DFT results

compound	space group	system	method	computed bandgap [eV]
MgAlGaSe4	P222	3 + 3 superlattice	HSEsol	2.47